Computed values

When B$_{12}$SiC (#160) is calculated with DFT-HSE06, the average DOS within approximately ±0.4 eV of the Fermi level is 0.143 states/eV per atom and the maximum phonon frequency at Γ (simulation cell) is 1124 cm-1.
We ran r2SCAN+D3(BJ) on In2Al4N3As3 (P3m1) and found that its average DOS within approximately ±0.4 eV of the Fermi level is 0.049 states/eV per atom.
When Sn$_{2}$CrMoS$_{8}$ (#156) is calculated with DFT-r2SCAN (remark: not the ground state), the average DOS within approximately ±0.4 eV of the Fermi level is 0.188 states/eV per atom, the spin polarization around the Fermi energy is 56.43 % and the maximum local spin moment is 2.703 μB.
When BaFe$_{2}$PAs (#42) is calculated with HISS+SOC, the average DOS within approximately ±0.4 eV of the Fermi level is 0.241 states/eV per atom.